Calculated properties

## the aqueous equilibrium [Fe(H2O)6]³⁺ + C4H5NO4²⁻ ⇌ [Fe(C4H5NO4)(H2O)3]⁺ + 3 H2O, ligand, in any protonation state: iminodiacetate
r²SCAN-D4/SMD//B3LYP-D4 with no outer waters results
remark: the same calculation in ωB97M-V/SMD missed its lab check; the method's mean absolute error on like measurements is 8.8 log units
base-10 logarithm of the binding constant K at 25 °C: 36.9

## the aqueous equilibrium [Zn(H2O)6]²⁺ + CH3S⁻ ⇌ [Zn(CH3S)(H2O)4]⁺ + 2 H2O, ligand, in any protonation state: methanethiolate
ωB97M-V/SMD//B3LYP-D4 with no outer waters results
remark: this method missed its lab check; the method's mean absolute error on like measurements is 8.1 log units
base-10 logarithm of the binding constant K at 25 °C: 15.6
standard molar Gibbs energy of reaction at 25 °C: -89.1 kJ/mol

## the aqueous equilibrium [Cd(H2O)7]²⁺ + NH2OH ⇌ [Cd(NH2OH)(H2O)5]²⁺ + 2 H2O, ligand, in any protonation state: hydroxylamine
ωB97M-V/SMD//B3LYP-D4 with no outer waters results
remark: this method missed its lab check; the method's mean absolute error on like measurements is 8.1 log units
base-10 logarithm of the binding constant K at 25 °C: 2.2
standard molar Gibbs energy of reaction at 25 °C: -12.4 kJ/mol

## formation of [Cu(CH2N5)(H2O)5]⁺ from [Cu(H2O)6]²⁺ and CH2N5⁻ with release of H2O in aqueous solution, ligand, in any protonation state: 5-aminotetrazolate
PBE0-D3(BJ)/SMD//B3LYP-D4 with no outer waters results
remark: the same calculation in ωB97M-V/SMD missed its lab check; the method's mean absolute error on like measurements is 8.8 log units
base-10 logarithm of the binding constant K at 25 °C: 9.9

## reaction [BiCl2(H2O)6]⁺ + Cl⁻ ⇌ [BiCl3(H2O)3] + 3 H2O in aqueous solution
DLPNO-CCSD(T)/CBS//B3LYP-D4 plus ωB97M-V/SMD solvation with no outer waters results
remark: the same calculation in ωB97M-V/SMD missed its lab check; the method's mean absolute error on like measurements is 9.5 log units
base-10 logarithm of the binding constant K at 25 °C: 13.6

## the aqueous equilibrium [In(H2O)6]³⁺ + P2O7⁴⁻ ⇌ [In(HP2O7)(OH)(H2O)3]⁻ + 2 H2O, ligand, in any protonation state: pyrophosphate
ωB97M-V/SMD//B3LYP-D4 with no outer waters results
remark: this method missed its lab check; the method's mean absolute error on like measurements is 8.1 log units
base-10 logarithm of the binding constant K at 25 °C: 41.8
standard molar Gibbs energy of reaction at 25 °C: -238.8 kJ/mol

## complexation equilibrium [Zn(H2O)6]²⁺ + C4H4O6²⁻ ⇌ [Zn(C4H4O6)(H2O)5] + H2O in water, ligand, in any protonation state: L-tartrate
r²SCAN-D4/SMD//B3LYP-D4 with no outer waters results
remark: the same calculation in ωB97M-V/SMD missed its lab check; the method's mean absolute error on like measurements is 8.8 log units
base-10 logarithm of the binding constant K at 25 °C: 9.6

## the aqueous equilibrium [Cr(NH3)5(H2O)]³⁺ + NH3 ⇌ [Cr(NH3)6]³⁺ + H2O
ωB97M-V/SMD//B3LYP-D4 with 12 explicit outer waters results
remark: this method missed its lab check; the method's mean absolute error on like measurements is 1.8 log units
base-10 logarithm of the binding constant K at 25 °C: 3.1
standard molar Gibbs energy of reaction at 25 °C: -17.9 kJ/mol

## [Fe(H2O)6]3+ + C2H3O3- = [Fe(C2H3O3)(H2O)4]2+ + 2 H2O (aqueous), ligand, in any protonation state: glycolate
r²SCAN-D4/SMD//B3LYP-D4 with no outer waters results
remark: the same calculation in ωB97M-V/SMD missed its lab check; the method's mean absolute error on like measurements is 8.8 log units
base-10 logarithm of the binding constant K at 25 °C: 16.3

## aqueous-phase ligand substitution [Zn(H2O)6]²⁺ + C3H3N2⁻ → [Zn(C3H4N2)(OH)(H2O)3]⁺ + 2 H2O, ligand, in any protonation state: imidazole
ωB97M-V/SMD//B3LYP-D4 with 12 explicit outer waters plus a DLPNO-CCSD(T) correction found without them results
remark: the same calculation in ωB97M-V/SMD missed its lab check; the method's mean absolute error on like measurements is 2.3 log units
base-10 logarithm of the binding constant K at 25 °C: 13.1

## aqueous equilibrium [Cu(HO2)2(H2O)3] + HO2⁻ ⇌ [Cu(HO2)3(H2O)]⁻ + 2 H2O, ligand, in any protonation state: peroxide
ωB97M-V/SMD//B3LYP-D4 with no outer waters results
remark: this method missed its lab check; the method's mean absolute error on like measurements is 8.1 log units
base-10 logarithm of the binding constant K at 25 °C: 9.7
standard molar Gibbs energy of reaction at 25 °C: -55.2 kJ/mol

## the aqueous equilibrium [IrCl3(H2O)3] + Cl⁻ ⇌ [IrCl4(H2O)2]⁻ + H2O
PBE0-D3(BJ)/SMD//B3LYP-D4 with no outer waters results
remark: the same calculation in ωB97M-V/SMD missed its lab check; the method's mean absolute error on like measurements is 8.8 log units
base-10 logarithm of the binding constant K at 25 °C: 8.8

## the aqueous equilibrium [Zn(H2O)6]²⁺ + C7H6N2 ⇌ [Zn(C7H6N2)(H2O)5]²⁺ + H2O, ligand, in any protonation state: benzimidazole
r²SCAN-D4/SMD//B3LYP-D4 with 12 explicit outer waters results
remark: the same calculation in ωB97M-V/SMD missed its lab check; the method's mean absolute error on like measurements is 1.9 log units
base-10 logarithm of the binding constant K at 25 °C: 4.8

## the aqueous equilibrium [LaF2(H2O)6]⁺ + F⁻ ⇌ [LaF3(H2O)5] + H2O
ωB97M-V/SMD//B3LYP-D4 with 12 explicit outer waters results
remark: this method missed its lab check; the method's mean absolute error on like measurements is 1.8 log units
base-10 logarithm of the binding constant K at 25 °C: 2.5
standard molar Gibbs energy of reaction at 25 °C: -14.0 kJ/mol

## reaction [Co(NH3)3(H2O)3]³⁺ + NH3 ⇌ [Co(NH3)4(H2O)2]³⁺ + H2O in aqueous solution
ωB97M-V/SMD//B3LYP-D4 with no outer waters results
remark: this method missed its lab check; the method's mean absolute error on like measurements is 8.1 log units; a species may have a lower form
base-10 logarithm of the binding constant K at 25 °C: 8.7
standard molar Gibbs energy of reaction at 25 °C: -49.5 kJ/mol

## the aqueous equilibrium [Ag(H2O)4]⁺ + C2O4²⁻ ⇌ [Ag(C2O4)(H2O)2]⁻ + 2 H2O, ligand, in any protonation state: oxalate
PBE0-D3(BJ)/SMD//B3LYP-D4 with 12 explicit outer waters results
remark: the same calculation in ωB97M-V/SMD missed its lab check; the method's mean absolute error on like measurements is 2.2 log units
base-10 logarithm of the binding constant K at 25 °C: -0.2